First-principles data

## trigonal nickel chromium zirconium oxide (NiCr$_{2}$ZrO$_{6}$) [P$\bar{3}$m1, trigonal]
r²SCAN+U results
V/N: 13 Å^3/atom

## rhombohedral nickel molybdenum nitride (NiMoN$_{2}$) [R3m, rhombohedral]
r²SCAN results
crystallographic density D$_{x}$: 8.05 g/cc
energy relative to competing phases: 33 meV per atom
E$_{coh}$: 5.26 eV atom⁻¹
D(E$_{F}$): 0.01 per eV per atom

## orthorhombic YCo intermetallic [Pnma, orthorhombic]
r²SCAN results
energy by which the lowest altermagnetic ordering is favored over its best non-AM competitor: -2.0 meV per magnetic atom

## orthorhombic cadmium manganese oxide (CdMnO$_{3}$) [Pnma, orthorhombic]
r²SCAN+U results
ΔE$_{f}$: -1.6 eV atom⁻¹